Computed values

C1 Si1 Ti2 (space group P63/mmc), neutral C-on-Si antisite, supercell size: 32 atoms / mTASK / N(E) within ~0.4 eV of EF: 0.344 states/eV per atom
MAX-phase Mo2GaC, Nb on the Mo site, substituted fraction x = 1/16 / r2SCAN+SOC / N(E) within ~0.4 eV of EF: 0.554 states/eV per atom
Sb3 Se1 Zr5 (space group P63/mcm), N on the Se site, substituted fraction x = 1/4 / r2SCAN+rVV10+SOC / N(E) within ~0.4 eV of EF: 0.521 states/eV per atom
Hf4Sb2AsP (space group P-3m1), neutral As-on-P antisite, 32-atom cell / BLYP / N(E) within ~0.4 eV of EF: 0.278 states/eV per atom
Au5 Ba2 Ge3 (space group P-4m2), neutral Au vacancy (site 2 of 4), supercell size: 30 atoms / BEEF-vdW / N(E) within ~0.4 eV of EF: 0.354 states/eV per atom
Ga4 Ir1 Rh2 Sr1 (space group R-3m) / PBEsol / N(E) within ~0.4 eV of EF: 0.392 states/eV per atom
Ag1 Pd2 Sc2 (space group P4/mbm) / HISS / N(E) within ~0.4 eV of EF: 0.547 states/eV per atom
Cu8 Ni3 Pt5 (space group C2/m), Au on the Pt site (site 1 of 3), substituted fraction x = 1/15 / r2SCAN+SOC / N(E) within ~0.4 eV of EF: 0.692 states/eV per atom